Calculated properties

According to PBEsol, HfV₂C₂N [P3m1, #156] (lattice fixed to that of HfTi₂C₂N) has a computed band gap of 0.00 eV. According to GW (G0W0 from PBE), MgCd₃Te₄ [P3m1, #156] has a computed band gap of 1.78 eV.